bare Ru(0001), reaction CoCp2 → C10H9Co* + H* (by C-H scission; CoCp2 = bis(cyclopentadienyl)cobalt) at a full inhibitor layer of aniline (bound by aniline → C6H6N* + ½ H2; 1.9 per nm²), 1.57 nm² cell / r2SCAN+rVV10 / Bader charge of the reacting Ru atom at the transition state: 0.07 e / Bader charge of the reacting C atom at the transition state: -0.19 e / Bader charge of the reacting H atom at the transition state: 0.00 e
disordered RuO2 layer on Ru(0001), with 3.8 OH per nm² (a model of ruthenium's native oxide), reaction Ru(EtCp)2 → C14H17Ru* + H* (by C-H scission, and then H2O leaves to the gas; Ru(EtCp)2 = bis(ethylcyclopentadienyl)ruthenium) at a full inhibitor layer of pyridine (bound by pyridine → pyridine*; 1.9 per nm²), less one molecule per cell,, 1.57 nm² cell / r2SCAN+rVV10 (remark: an unconfirmed saddle; one patch of a glass that a learned potential made) / Bader charge of the reacting Ru atom at the transition state: 1.38 e / Bader charge of the reacting O atom at the transition state: -1.09 e / Bader charge of the reacting C atom at the transition state: -0.40 e / Bader charge of the reacting H atom at the transition state: 0.41 e